{"formula": "Ba4Nb9HO16", "sg": "Cmmm", "xc": "r2SCAN meta-GGA", "heat of formation [eV per atom]": -2.69}
{"formula": "cubic perovskite AgNiF₃", "xc": "r2SCAN+U", "heat of formation [eV per atom]": -1.84}
{"formula": "monoclinic Ir2 Mn1", "sg": "No. 8", "xc": "r2SCAN meta-GGA", "heat of formation [eV per atom]": -0.28}
{"formula": "rhombohedral Br1 C4 Sc4 Ta1", "sg": "No. 166", "xc": "r2SCAN meta-GGA", "heat of formation [eV per atom]": -0.93}
{"formula": "CaSmNi2Ga2", "sg": "P4mm", "xc": "r2SCAN meta-GGA", "heat of formation [eV per atom]": -0.50}
{"formula": "cubic Au1 Sc2 Zn1", "sg": "No. 225", "xc": "r2SCAN meta-GGA", "heat of formation [eV per atom]": -0.64}
{"formula": "tetragonal aluminium antimonate", "sg": "No. 113", "xc": "r2SCAN meta-GGA", "heat of formation [eV per atom]": -2.31}
{"formula": "LaCrSi2", "sg": "Cmcm", "xc": "r2SCAN meta-GGA", "heat of formation [eV per atom]": -0.60}